Simulation summary

diamond cubic elemental silicon (space group Fd-3m), In_Si-Au_Si associate, charge -1, spin 1/2, about Cs symmetry, nucleus: Si with 4 Si at 2.35 to 2.37 Å, 2.36 Å from the atom with the most spin, mean of 2 alike
functional: HSE06 hybrid DFT
net spin on the atom (in its Voronoi cell): 0.036 electrons
net s spin on the atom (in its PAW sphere): 0.002 electrons
net p spin on the atom (in its PAW sphere): 0.009 electrons
net d spin on the atom (in its PAW sphere): 0.003 electrons

4H-SiC(0001) surface with 1 ML OH (one per outermost Si atom), ordered monolayer of the silanetriol C6H8O3Si (O-H* + R-Si(OH)3 → O-Si(OH)2R* + H2O, R = phenyl), surface density 3.49 molecules per nm², 2 in each cell
functional: rev-vdW-DF2
remark: this kind of calculation missed its lab check; on the hexagonally stacked one of this polytype's two terraces; the silanes aren't cross-linked
monolayer thickness (from the uncoated surface's top atom to the molecules', not counting H): 5.2 Å

bare tetragonal W2N(001), of the β-Mo2N type, etch step *W + *NH2 + HF(g) → *W-F + NH3(g) (HF turning NH2 into NH3; once the site has reacted with 2 HF), 1.46 nm² surface cell
functional: r²SCAN+rVV10
remark: not checked against measurements; the surface is metastable, as it has a lower form
adsorption energy before reaction (negative if bound): -0.92 eV
reaction energy (from the separated reactants to the separated products): 0.44 eV
reaction energy (from the separated reactants to the adsorbed products, before desorption): -1.53 eV

α-aluminum(III) oxide, Mo_Al defect, charge 0, spin 3/2, about C3 symmetry, nucleus: Al with 6 O at 1.84 to 2.02 Å, 2.7 Å from the atom with the most spin
functional: HSE06 hybrid DFT
quadrupole coupling eQVzz/h of ²⁷Al: 3.74 MHz
field-gradient asymmetry η: 0.00
net spin on the atom (in its Voronoi cell): 0.005 electrons
net s spin on the atom (in its PAW sphere): -0.001 electrons
net p spin on the atom (in its PAW sphere): -0.001 electrons
net d spin on the atom (in its PAW sphere): 0.001 electrons

Ir atom inserted into amorphous Y2Si2O7, charge state +1, averaged over cells
functional: DD-PBE0 on r²SCAN geometries
remark: not checked against measurements; a learned potential made the glass; a lower path may be missing
barrier to migrate 10 Å from its lowest site: 3.04 eV

gas-phase dissociation LaH(NMe2)2⁺ → LaH(NMe2) + NMe2⁺ (rearranged)
functional: ωB97M-V//ωB97X-D3(BJ)
remark: not checked against measurements
dissociation energy at 0 K: 2.49 eV

amorphous InZnO_x (In/Zn = 1/3), Zn atom (bonded to 3 O; to 4 O without the defect; 2.46 Å from the defect) at an O vacancy holding one H (charge +1; as H on metal; the missing O was bonded to 1 In and 3 Zn; nearest metals Zn at 1.7 Å, Zn at 2.2 Å, In at 2.2 Å, Zn at 2.5 Å and Zn at 3.2 Å)
functional: HSE06 on r²SCAN geometries
remark: such values missed their lab check; a learned potential made the glass
quadrupole coupling C_Q of ⁶⁷Zn: 51.5 MHz

layer of (001)-oriented m-HfO2 with an amorphous SiO2 underlayer, O atom (bonded to 2 Si at 1.60 to 1.61 Å with an angle of 138°; 5.3 Å from the defect's centre; 4.5 Å into the amorphous SiO2 from the interface) at an O vacancy (charge 0; 2.0 Å into the amorphous SiO2 from the interface) in a stack
functional: HSE06 hybrid DFT
remark: one small model of the interface
intrinsic-atomic-orbital (IAO) charge of O (ground state): -0.93 e

β-phase Si3N4 (0001) surface functionalized with NH2 at 6.0 groups/nm² and NH at 6.0 groups/nm², etch step (*N)2(*NH)SiCl + HF(g) → (*N)(*NH)SiClF + *NH (HF breaking the Si-N back bond (to *N)), 1.50 nm² surface cell
functional: r²SCAN+rVV10
remark: charges from the smooth valence density
total Bader charge of the atoms that came from the gas (with the products adsorbed): -0.45 e

cubic copper (space group Fm-3m), Co_Cu-N_i pair, cell with 108 lattice sites, defect–defect distance 1.79 Å, 4 bridging host atoms, N 5-fold coordinated to Cu
functional: RPBE on rescaled r²SCAN geometries
remark: not checked against measurements; the functionals find different magnetic states
binding energy (positive if they attract): 0.655 eV

hexagonal boron nitride, H_i-C_B associate, at the measured lattice, charge +1, spin 1/2, about C3v symmetry, nucleus: N with 1 C at 1.43 Å and 2 B at 1.47 Å, 2.03 Å from the atom with the most spin, mean of 3 alike
functional: DD-PBE0 on HSE06 geometries
remark: this charge is never the stable one
isotropic ¹⁴N hyperfine coupling a: 10.9 MHz
axial ¹⁴N hyperfine coupling b (A∥ = a + 2b): 8.89 MHz
quadrupole coupling eQVzz/h of ¹⁴N: 2.66 MHz
net spin on the atom (in its Voronoi cell): 0.158 electrons

hydroxylated hexagonal La2O3(0001), with 10.0 OH per nm², band of the bend of OH bonded to three La (the 4th highest in wavenumber of 4 such; one mode per cell) at the reacting site before the step O-H* + HfCl4 → O-HfCl3* + HCl, 1.2 nm² cell
functional: DFT (PBEsol)
remark: not checked against measurements; one of several forms of this termination; rough, from few k-points
infrared intensity (per cell, summed over both in-plane directions): 1.0 km/mol

the reaction CH3N* → CH3* + N* on Al-terminated NiAl(100)
functional: rev-vdW-DF2
remark: not checked against measurements
reaction energy (each species adsorbed separately): -0.91 eV

MoF5 adsorbed on Mo(110) precovered with 10.7 NH per nm², 1.12 nm² cell
functional: RPBE//rev-vdW-DF2
remark: the same calculation in rev-vdW-DF2 missed its lab check on clean surfaces; the layer rearranges into a higher form than its reference, and a lower one may exist; an adsorbed state may be short-lived; it may split as it lands
adsorption energy (negative if bound): -0.87 eV
change in adsorption energy from the clean surface (positive if weaker): 1.75 eV

amorphous In-Ga-Zn-O (In:Ga:Zn = 1:2:1), Ga atom (bonded to 5 O at 1.86 to 2.08 Å), melt-quench model no. 5, without defects
functional: LAK on r²SCAN geometries
remark: such values missed their lab check; a learned potential made the glass
quadrupole coupling C_Q of ⁷¹Ga: -16.1 MHz

Al(Me-amd) adsorbed on Al/Cu-terminated η2-CuAl(001) (axes b < c < a), Me-amd: N,N'-dimethylacetamidinate
functional: rev-vdW-DF2
Al-C bond length within the adsorbate: 2.54 Å
C-C bond length within the adsorbate: 1.52 Å